Simulation summary

[hybrid DFT (HSE06)] α-quartz silica [P3_221], Os-on-Si substitution (Os_Si), charge +1, spin 1/2, about C2 symmetry, nucleus: O with 1 Si at 1.67 Å and 1 Os at 1.80 Å, 1.8 Å from the atom with the most spin, mean of 2 alike: ¹⁷O hyperfine coupling (A_xx + A_yy + A_zz)/3 = -4.82 MHz, anisotropic ¹⁷O hyperfine coupling constant b (A∥ = a + 2b) = -15.1 MHz, ¹⁷O quadrupolar coupling constant C_Q = -5.38 MHz, EFG asymmetry (V_xx − V_yy)/V_zz = 0.31, Voronoi atomic spin population ρ = 0.080 electrons, atomic s spin population ρ_s (PAW sphere) = 0.001 electrons
[DD-PBE0 on HSE06 geometries] alpha-alumina, Fe-on-Al substitution (Fe_Al), charge +2, spin 3/2, about C3 symmetry, nucleus: O with 3 Al at 1.90 to 2.03 Å and 1 Fe at 1.91 Å, 1.91 Å from the atom with the most spin, mean of 3 alike: ¹⁷O hyperfine coupling (A_xx + A_yy + A_zz)/3 = -2.78 MHz, anisotropic ¹⁷O hyperfine coupling constant b (A∥ = a + 2b) = 5.12 MHz, ¹⁷O quadrupolar coupling constant C_Q = -5.93 MHz, Voronoi atomic spin population ρ = -0.061 electrons